Simulation summary

Compound; Case; Method; Remark; Nuclear quadrupole coupling constant C_Q of ¹⁷O [MHz]
low-density amorphous InGaZnO4 (5.24 g/cm³); "O atom (bonded to 1 In, 1 Ga and 1 Zn; 3.18 Å from the defect) at an O vacancy (charge 0; the missing O was bonded to 1 Ga and 2 Zn; nearest metals Ga at 1.4 Å, Zn at 1.6 Å, Zn at 2.4 Å, Zn at 3.2 Å and In at 3.5 Å)"; HSE06 on r2SCAN geometries; "such values missed their lab check; a learned potential made the glass"; 5.44